Computed values

- PbTiO₄ (I4₁md): r2SCANh calculated band gap 2.45 eV
- Y₃InN₂ (P6₃/mmc): HSE06 calculated band gap 0.00 eV
- Ba5P4 (Cmce): HSE06 calculated band gap 1.58 eV
- uranyl divanadate (U₂V₂O₁₁) (P2₁/c): r²SCAN calculated band gap 2.48 eV
- CdGaSbS (R3m): HSE06 calculated band gap 0.87 eV
- Ba2InOsO6 (Fm-3m): HSE06 calculated band gap 2.40 eV
- ordered GeSe₀.₈S₀.₂ (R3m): HSE06 calculated band gap 0.64 eV
- L12-ordered CoNi₃: r²SCAN calculated band gap 0.00 eV
- CdIn₂GeN₄ (I4̄2m): DD-r2SCANH with spin-orbit coupling calculated band gap 1.22 eV
- Cu2MgSiSe4 (Pmn21): HSE06 calculated band gap 2.10 eV
- ordered AlSb₀.₅P₀.₅ (I4̄2d): GW (G0W0 from HSE06) calculated band gap 2.17 eV
- Ba₂LuNbO₆ (Fm3̄m): HSE06 calculated band gap 4.53 eV
- cotunnite-type strontium hydride: HSE06 calculated band gap 4.16 eV
- Ba₄Ti₃O₁₀ (Fmm2): HSE06 calculated band gap 3.72 eV
- Li₄Fe₃GaO₈ (R3̄m): HSE06 calculated band gap 2.77 eV
- sodium yttrium bromide (Na₃YBr₆) (P2₁/c): HSE06 calculated band gap 5.54 eV
- CaIn₃ (Pm3̄m): r²SCAN calculated band gap 0.00 eV
- ferrous pyrophosphate (Fe₂P₂O₇) (P2₁/c): HSE06 calculated band gap 4.16 eV
- ZrTa₂C₂ (C2/c): r²SCAN calculated band gap 0.00 eV
- Na3PtO4 (P2/c): HSE06 calculated band gap 0.94 eV
- MgGa2SnN4 (Pc): G0W0 with spin-orbit coupling calculated band gap 2.82 eV
- Ti₅As₃ (P6₃/mcm): r²SCAN calculated band gap 0.00 eV
- ZnAl₂Se₂S₂ (C2): G0W0 with spin-orbit coupling calculated band gap 4.22 eV
- Cs₂K₅O₂Br₃ (I4/mmm): HSE06 calculated band gap 2.41 eV
- ZrBeB (P-6m2): r²SCAN calculated band gap 0.00 eV
- Li2InAlSe4 (I-4): r²SCAN calculated band gap 2.74 eV
- Ba₂Au₁₇ (R3̄m): r²SCAN calculated band gap 0.00 eV
- CdAsP (I212121): r2SCANh calculated band gap 1.29 eV
- BaSeF (C2/m): HSE06 calculated band gap 2.94 eV
- strontium zirconium selenide (SrZrSe₃) (Pnma): HSE06+D3 calculated band gap 0.61 eV
- Y₂Si₃O₃N₄ melilite: HSE06 calculated band gap 4.10 eV
- Mg3Ga2Se6 (R3): r2SCANh calculated band gap 2.43 eV